Computed values

Compound  Symmetry  Case  Method  Result
Al4GaInN6  Cm  ε_[100] = -1.5%, uniaxial  PBEsol  largest Al–ligand distance in the first coordination shell 1.956 Å; mean lateral strain ε_lat 0.396 %
NbAlO4  Pnc2  biaxially strained by -0.75% in the (100) plane  PBEsol  largest Al–ligand distance in the first coordination shell 1.990 Å; lattice strain perpendicular to the (100) planes 0.502 %
Al6NbTa  Cmmm  biaxially strained by -0.75% in the (010) plane  PBEsol  largest Al–ligand distance in the first coordination shell 2.861 Å; lattice strain perpendicular to the (010) planes 0.279 %
AlInAsN  Pmm2  biaxially strained by +1.5% in the (001) plane  PBE  largest Al–ligand distance in the first coordination shell 1.913 Å; lattice strain perpendicular to the (001) planes -1.573 %
AlGaIn4Sb6  Cm  ε_[100] = +3%, uniaxial  PBEsol  largest Al–ligand distance in the first coordination shell 2.726 Å; mean lateral strain ε_lat -0.962 %
Al3YLa2O9  Cmmm  biaxially strained by +1.6% in the (001) plane  PBE  largest Al–ligand distance in the first coordination shell 1.942 Å; lattice strain perpendicular to the (001) planes -1.118 %
AlScO3  Cm  ε_[100] = -0.8%, uniaxial  r²SCAN  largest Al–ligand distance in the first coordination shell 2.039 Å; mean lateral strain ε_lat 0.225 %
Al5Co3  Pm  biaxially strained by -1% in the (001) plane  PBEsol  largest Al–ligand distance in the first coordination shell 2.898 Å; lattice strain perpendicular to the (001) planes 0.706 %
AlGa6P2As5  Cm  ε_[100] = -1%, uniaxial  PBE  largest Al–ligand distance in the first coordination shell 2.474 Å; mean lateral strain ε_lat 0.293 %
Ga3Al3Sb3Bi2As  Cm  under an applied pressure of 3 GPa  PBE  largest Al–ligand distance in the first coordination shell 2.720 Å; volume change -5.752 %
Al3Ga3NAs5  Pm  ε_[001] = +1.2%, uniaxial  PBEsol  largest Al–ligand distance in the first coordination shell 2.433 Å; mean lateral strain ε_lat -0.343 %
AlInO3  C2/m  under an applied pressure of 2 GPa  PBE  largest Al–ligand distance in the first coordination shell 1.810 Å; volume change -1.381 %
AlGa5N6  Cm  biaxially strained by -3% in the (001) plane  PBE  largest Al–ligand distance in the first coordination shell 1.902 Å; lattice strain perpendicular to the (001) planes 2.099 %
ZrAl2SrO6  Imm2  biaxially strained by -0.8% in the (001) plane  PBE  largest Al–ligand distance in the first coordination shell 2.041 Å; lattice strain perpendicular to the (001) planes 0.446 %
AlGaIn2Sb4  Pmm2  ε_[010] = +1.5%, uniaxial  r²SCAN  largest Al–ligand distance in the first coordination shell 2.714 Å; mean lateral strain ε_lat -0.387 %
Ta2ScAlO8  P2  under an applied pressure of 12 GPa  PBEsol  largest Al–ligand distance in the first coordination shell 1.947 Å; volume change -5.357 %
InAl3AsBi3  Cm  biaxially strained by -2.4% in the (001) plane  r²SCAN  largest Al–ligand distance in the first coordination shell 2.824 Å; lattice strain perpendicular to the (001) planes 2.019 %
AlGa4PAs4  Cm  biaxially strained by +1.5% in the (001) plane  PBEsol  largest Al–ligand distance in the first coordination shell 2.469 Å; lattice strain perpendicular to the (001) planes -1.098 %
YInGa2Al2P6  Cm  -1.6% biaxial strain in the (010) plane  PBEsol  largest Al–ligand distance in the first coordination shell 2.441 Å; lattice strain perpendicular to the (010) planes 1.300 %
Al4B3P7  Cm  biaxially strained by +1% in the (001) plane  PBE  largest Al–ligand distance in the first coordination shell 2.429 Å; lattice strain perpendicular to the (001) planes -0.458 %
Al3In2As5  C2  biaxially strained by +2% in the (001) plane  PBE  largest Al–ligand distance in the first coordination shell 2.529 Å; lattice strain perpendicular to the (001) planes -1.537 %
AlGa2PAs2  Pm  biaxially strained by +2% in the (001) plane  PBEsol  largest Al–ligand distance in the first coordination shell 2.466 Å; lattice strain perpendicular to the (001) planes -0.966 %
Ga3AlO6  Cm  at 8 GPa  PBE  largest Al–ligand distance in the first coordination shell 1.797 Å; volume change -4.473 %
AlB2N3  Cm  under an applied pressure of 12 GPa  rev-vdW-DF2  largest Al–ligand distance in the first coordination shell 1.914 Å; volume change -6.784 %
AlMo  Cmmm  ε_[100] = +1.5%, uniaxial  r²SCAN  largest Al–ligand distance in the first coordination shell 3.328 Å; mean lateral strain ε_lat -0.517 %
NiAl7  Cmmm  -2% uniaxial strain along [100]  PBE  largest Al–ligand distance in the first coordination shell 3.185 Å; mean lateral strain ε_lat 0.832 %
Ti3Ru2Al3  Pmm2  -0.8% uniaxial strain along [100]  PBE  largest Al–ligand distance in the first coordination shell 3.219 Å; mean lateral strain ε_lat 0.306 %
Al2B3N3P2  Cm  under an applied pressure of 20 GPa  r²SCAN  largest Al–ligand distance in the first coordination shell 1.849 Å; volume change -8.396 %
Al4PAs3  Pmm2  +0.75% biaxial strain in the (001) plane  r²SCAN  largest Al–ligand distance in the first coordination shell 2.470 Å; lattice strain perpendicular to the (001) planes -0.726 %
monoclinic AlGaO3  -  biaxially strained by +1.2% in the (010) plane  PBE  largest Al–ligand distance in the first coordination shell 1.830 Å; lattice strain perpendicular to the (010) planes -0.608 %
AlBN2  Cm  biaxially strained by -1% in the (001) plane  PBE  largest Al–ligand distance in the first coordination shell 2.107 Å; lattice strain perpendicular to the (001) planes 0.290 %
AlIn2AsSb2  F222  biaxially strained by +3% in the (001) plane  PBEsol  largest Al–ligand distance in the first coordination shell 3.171 Å; lattice strain perpendicular to the (001) planes -1.986 %